DFT results

| formula | symmetry | case | method | E_surf [J m⁻²] |
|---|---|---|---|---|
| GaNa3P4Sr3 | P6_3mc | (10-10) facet, terminated by Sr over 2 Na | r2SCAN+rVV10 | 0.6 |
| Se2SmTl | R-3m | (10-14) facet, terminated by Se over TlSm | r2SCAN+rVV10 | 0.5 |